Simulation summary

hexagonal Au1 C3 V4 in No. 194, Ni_Au center, 12.5% Ni by LDA => density of states N(E) averaged over approximately E_F ± 0.4 eV 0.600 states/eV per atom
L12 AgCu3 in No. 221, (111) surface, 4.3 Å film by MS-B86bl (remark: doubtful: it includes the strain energy of another functional's geometry) => surface energy γ 1.18 J m⁻²
monoclinic B3 Fe4 in No. 15, (001) surface, 7.4 Å film by PBEsol => density of states N(E) averaged over approximately E_F ± 0.2 eV 0.702 states/eV per atom, electron spin polarization in an energy window around E_F -43.46 %, max. atomic spin moment m_s 2.190 μB
orthorhombic Al1 Pd2 in No. 62, Au_Al center, 1 in 8 by HSE06 => density of states N(E) averaged over approximately E_F ± 0.4 eV 0.293 states/eV per atom
monoclinic Ag5 Au1 Zn6 in No. 12, (100) surface, 6.8 Å film by HSE06 (remark: doubtful: it includes the strain energy of another functional's geometry) => surface energy γ 0.85 J m⁻²
trigonal Mo3 S5 Te3 Zr1 in No. 156, As_S center (site 4 of 5), 1 in 20 by rVV10 => density of states N(E) averaged over approximately E_F ± 0.4 eV 0.312 states/eV per atom, max. atomic spin moment m_s 0.000 μB
Ni2AuIn2 in P3m1, neutral Au vacancy (11-fold site), 30-atom cell by r2SCAN => density of states N(E) averaged over approximately E_F ± 0.4 eV 0.586 states/eV per atom
tetragonal Ca2 Pd2 Sr1 in No. 127, (100) surface, 7.9 Å film by PBEsol => electron work function 2.46 eV
rhombohedral Ga1 Li1 Mn2 O6 in No. 146, N_O center (site 1 of 2), 16.7% N by LDA => net spin magnetization integrated over the cell 5 μB, max. atomic spin moment m_s 2.240 μB
monoclinic ordered Cd0.2Zn0.8Se0.3S0.5Te0.2 in No. 5 by HSE06 (remark: doubtful: it includes the strain energy of another functional's geometry) => CdZn4Se4Te–CdZn4S4Te mixing energy (Imm2 endmembers as reference) 6.376 meV atom⁻¹
chalcopyrite AgInSe2, Ta_Ag center, 1 in 8 by r2SCAN (remark: doubtful: the moment doesn't fit the electron count, so bands are partly filled on this k-mesh) => calculated widest DOS gap near the Fermi level E_F 0.356 eV, calculated energy of the lowest unoccupied state relative to the highest occupied state 0.000 eV; vs observed: undoped AgInSe2 (chalcopyrite, I-42d): band gap = 1.24 eV (300 K)
tetragonal Mn1 Nb1 O4 in No. 119 by PBEsol => net magnetization 0.65 μB per atom
monoclinic As1 Ge1 Se1 in No. 12, 2D sheet, 5 layers by r2SCAN+D3(BJ) => electron affinity χ 4.25 eV
orthorhombic Au4 Bi1 In1 in No. 63 by PBEsol (remark: doubtful: it relaxed to a cell whose proportions differ from the given one's by over 8%) => density of states N(E) averaged over approximately E_F ± 0.4 eV 0.336 states/eV per atom
orthorhombic O3 Sr1 Ti1 in No. 74, N_O center (5-fold site), 16.7% N by HSE06 => calculated energy of the lowest unoccupied state relative to the highest occupied state 0.320 eV, net spin magnetization integrated over the cell 1 μB, max. atomic spin moment m_s 0.550 μB
monoclinic Cl1 Fe1 O2 Sr1 in No. 12, (110) surface, 10.8 Å film by r2SCAN (remark: not the ground state) => surface energy γ 0.76 J m⁻²
hexagonal Ca1 In2 La1 Pt4 in No. 187 by PET-OMAD-S (machine-learned potential) => formation energy -0.78 eV atom⁻¹
Y2ZnAl in Fm-3m, neutral Zn-on-Al antisite, 32-atom cell by r2SCAN => avg. 1NN radial relaxation around the defect (+ outward, − inward) -0.029 Å, maximum host-atom displacement 0.029 Å
tetragonal Pt12 Sn3 Ti1 in No. 123, V_Pt[0] center (site 4 of 5), 32-atom cell by TM => density of states N(E) averaged over approximately E_F ± 0.4 eV 0.355 states/eV per atom
monoclinic Hf2 S8 Ta1 Zr1 in No. 10, Zr_Hf[0] center (site 1 of 2), 24-atom cell, from the pure elements by MACE-MPA-0 (machine-learned potential) (remark: doubtful: it includes the strain energy of another functional's geometry) => formation energy E_f 0.20 eV
orthorhombic Ge3 La1 Y1 in No. 63, (001) surface, 6.0 Å film by HSE06 (remark: doubtful) => density of states N(E) averaged over approximately E_F ± 0.2 eV 0.469 states/eV per atom
triclinic ordered In0.5Ga0.5AlBSb3 in No. 1 by SevenNet-0 (machine-learned potential) => isotropic aggregate V_P 3.721 km/s, speed of sound (shear waves, polycrystal) 1.667 km/s, Debye temperature derived from elastic moduli 188.7 K
orthorhombic Ag1 Bi1 Br2 S1 in No. 63, Bi_Ag[0] center, 30-atom cell, from the pure elements by r2SCAN+D3(BJ) (remark: doubtful) => formation energy E_f 1.52 eV
orthorhombic La1 Lu1 Ni2 Sn1 in No. 65 by PET-OMat-S (machine-learned potential) => volume per atom 20.6 Å³ per atom